Computed values

The Al–H complex (Al$_\text{Si}$–H$_\text{i}$) in zircon (O$_{4}$SiZr) (charge +1, spin 1/2, about C1 symmetry, nucleus: H with 1 O at 0.98 Å and 1 Zr at 2.53 Å, part of the defect, 2.53 Å from the atom with the most spin) was studied in HSE06 hybrid DFT, where its eigenvalue of A(¹H) closest to zero equals -1.77 MHz, its ¹H A-tensor principal component of second-largest magnitude equals -4.87 MHz and its strongest principal component of the ¹H hyperfine interaction equals 8.02 MHz.